r2SCAN run on LuSeO3Cl in Pnma, #62, (010) facet, film thickness 3.4 Å finished: ionization potential (IP) = 7.4 eV
PBEsol run on tin ditelluride (SnTe2) in P-3m1, #164, (0001) facet, film thickness 17.1 Å finished: average DOS within approximately ±0.2 eV of the Fermi level = 0.567 states/eV per atom
PET-OMat-S (machine-learned potential) run on Al6B2N2As5P in P1 finished: average volume per atom = 17 Å3/atom
SevenNet-l3i5 (machine-learned potential) run on Cu2ZnAl2 in Pmmn, #59, (100) facet, film thickness 6.1 Å finished: γ_surf = 1.2 J m-2
mBEEF run on La2Pd5Pt3Al6 in Pm, #6 finished: average DOS within approximately ±0.4 eV of the Fermi level = 0.438 states/eV per atom
r2SCAN run on ScAgS2 in P3m1, #156 finished: bulk modulus B0 = 74 GPa
HSEsol run on Ca2Pd6As3 in P-62m, #189, (10-10) facet, film thickness 12.6 Å finished: average DOS within approximately ±0.2 eV of the Fermi level = 0.180 states/eV per atom
PBEsol run on La3ZnIn2 in P-3m1, #164 (remark: without LO-TO splitting) finished: highest optical phonon frequency at Γ = 136 cm⁻¹
r2SCAN run on ZrPtSi in P6_3mc, #186, neutral Pt vacancy, 36-atom simulation cell finished: mean outward displacement of first-shell atoms from the defect site = -0.093 angstrom, maximum host-atom displacement = 0.248 angstrom
r2SCAN run on SrAgCu2 in R3m, #160, (11-20) facet, film thickness 8.6 Å finished: average DOS within approximately ±0.2 eV of the Fermi level = 0.407 states/eV per atom
PBEsol run on AgInSeTe in R3m, #160, Br incorporated on the Te sublattice, 1 out of 7 finished: lattice parameter along the a axis = 4.442 angstrom, c-axis lattice parameter = 21.46 angstrom, average bond length at the dopant site (4 nearest neighbors) = 2.752 angstrom, lattice volume change on a per-atom basis = 0.409 %
WC run on ordered W0.5Mo0.5Si0.5Ge1.5 in Cm, #8 (remark: doubtful: it includes the strain energy of another functional's geometry) finished: enthalpy of formation = -0.2 eV per atom
BEEF-vdW run on Ti4AgZn in P4/mmm, #123, (110) facet, film thickness 4.2 Å (remark: doubtful: it includes the strain energy of another functional's geometry) finished: γ_surf = 1.7 J m-2
r2SCAN run on α-magnesium sesquicarbide, Ba incorporated on the Mg sublattice, 1 out of 12 finished: lattice parameter along the a axis = 5.336 angstrom, b lattice parameter = 6.445 angstrom, c-axis lattice parameter = 3.862 angstrom, average bond length at the dopant site (5 nearest neighbors) = 2.707 angstrom, lattice volume change on a per-atom basis = 6.432 %
HSE06 run on CoSb2O3Br2, Pb incorporated on the Sb sublattice in a sheet, doped with 25% lead (remark: not the ground state) finished: computed occupied-unoccupied gap = 1.858 eV, total spin magnetic moment of the cell = 7 Bohr magnetons, maximum site-projected spin moment = 2.990 Bohr magnetons
PBEsol run on RuNi8 in I4/mmm, #139, neutral Ni vacancy (next to 10 Ni and 2 Ru), 27-atom simulation cell finished: average DOS within approximately ±0.4 eV of the Fermi level = 1.505 states/eV per atom, spin polarisation of the electronic states near the Fermi level = -26.46 %, total spin magnetic moment of the cell = 16.03 Bohr magnetons, maximum site-projected spin moment = 1.026 Bohr magnetons
optPBE-vdW run on Mg2Ir5CuB2 in P4/mbm (remark: doubtful) finished: average DOS within approximately ±0.4 eV of the Fermi level = 0.522 states/eV per atom
PBEsol+SOC run on CsCl-type DyCd finished: average DOS within approximately ±0.2 eV of the Fermi level = 4.247 states/eV per atom, maximum site-projected spin moment = 4.447 Bohr magnetons, magnitude of the largest atomic orbital magnetic moment = 3.454 Bohr magnetons
r2SCAN+D3(BJ) run on RbPtO6I in P312, #149, (11-20) facet, film thickness 10.4 Å finished: electron affinity χ = 5.2 eV
HSE06 run on W2MoCrN4 in P-6m2, (11-20) surface, 7.0 Å film finished: computed energy gap = 0.0 eV
WC run on LaZrNbN3 in P21/m, (100) surface, 11.2 Å film finished: average DOS within approximately ±0.2 eV of the Fermi level = 0.397 states/eV per atom
HSE06 run on SnSb2Te4 in R-3m, Hf substituting for Sn, 1 in 4 finished: computed maximum gap around the Fermi energy = 0.582 eV, computed occupied-unoccupied gap = 0.000 eV
BEEF-vdW run on MgHf2C in R3m, #160, (11-20) facet, film thickness 8.1 Å finished: E_vac − EF = 3.6 eV
HSE06 run on ordered In0.25Ga0.5Al0.25P in P3m1, #156, (11-20) facet, film thickness 9.8 Å finished: computed energy gap = 2.2 eV
r2SCAN run on LaYMg5Cd in P4/mmm, #123 finished: computed energy gap = 0.0 eV
PBEsol run on Sc4O in Pm-3m, #221, neutral native O interstitial, 35-atom cell, O-rich growth conditions finished: formation energy = -6.3 eV
PBEsol run on Ag2NiO2 in R-3m, N substituting for O, 7.14% N finished: lattice parameter along the a axis = 2.857 angstrom, c-axis lattice parameter = 24.83 angstrom, average bond length at the dopant site (3 nearest neighbors) = 1.885 angstrom, lattice volume change on a per-atom basis = -0.152 %
HSE06 run on YCu3O4 in Pm-3n, neutral O interstitial, 32-atom cell, from the pure elements (remark: doubtful: it includes the strain energy of another functional's geometry) finished: formation energy = 2.2 eV
vdW-DF-C09 run on SbH4Br in P4/nmm, #129 finished: bulk modulus B0 = 25 GPa
HSE06 run on W2TiMoTe8 in P1, #1 finished: average DOS within approximately ±0.4 eV of the Fermi level = 0.310 states/eV per atom
HSE06 run on Mg3RuPd2Sn3 in P-62m, (10-10) surface, 19.7 Å film (remark: doubtful: it includes the strain energy of another functional's geometry) finished: γ_surf = 1.1 J m-2
r2SCAN run on MgPd14Sb in P4/mmm, #123, In incorporated on the Pd sublattice (site 1 of 5), 1 out of 28 finished: lattice parameter along the a axis = 5.618 angstrom, c-axis lattice parameter = 7.810 angstrom, average bond length at the dopant site (12 nearest neighbors) = 2.802 angstrom, lattice volume change on a per-atom basis = 0.969 %